When LaCo₄Ru(131) surface (Cmmm) is calculated with PBEsol, the WF is 3.88 eV.
When Fe₃Al(331) surface (Fm-3m) is calculated with r²SCAN, the WF is 4.33 eV.
When YScO₂(10-14) surface (R-3m) is calculated with r²SCAN, the WF is 2.80 eV.
When MgFeIr₂(331) surface (Fm-3m) is calculated with r²SCAN, the WF is 4.27 eV.
When B2 AuZn(111) surface is calculated with r²SCAN, the WF is 4.59 eV.
When Cs₂PtHg(21-30) surface (P-3m1) is calculated with r²SCAN, the WF is 1.88 eV.
When MoRu₃(10-10) surface (P6₃/mmc) is calculated with r²SCAN, the WF is 4.73 eV.
We ran r²SCAN on Nb₂Mn(213) surface (I4/mmm) (NM calculation) and found that its WF is 3.71 eV.